DFT results

| Compound | Space group | Functional | Result |
|---|---|---|---|
| monoclinic Cl4 Cs2 O2 Pu1 | C2/m, no. 12 | r2SCAN+rVV10 | local magnetic moment on Pu 1.63 Bohr magnetons; local magnetic moment on O -0.10 Bohr magnetons |
| La3Mg3PtIn2 | P-62m | r²SCAN | shear modulus μ 23.4 GPa; E 61.1 GPa; Poisson's ratio σ 0.31; density 6.23 g/cm^3; inverse volume compressibility 53.1 GPa; universal anisotropy index (5G_V/GR + KV/KR − 6) 1.1 |
| tetragonal K5 Te3 | I4/m, no. 87 | r2SCAN+rVV10 | CBM effective mass 0.24 mₑ |
| triclinic C10H12N2O7 | P1, no. 1 | r2SCAN+rVV10 | mean Bader charge on carbon atoms 0.70 e; mean Bader charge on hydrogen atoms 0.34 e; mean Bader charge on oxygen atoms -1.24 e; mean Bader charge on nitrogen atoms -1.23 e |